{"compound": "Ru at the Σ7(321)[-111] symmetric tilt GB in fcc Cu", "system": "sitting substitutionally on Cu positions, solute excess counted as 1.05 solute atoms per nm²", "method": "r²SCAN", "minimum Ru-Cu distance [Å]": 2.51, "net atomic charge of the Ru solute from Bader analysis [e]": -0.13, "solute-induced expansion normal to the boundary (relative to the clean boundary) [Å]": 0.00}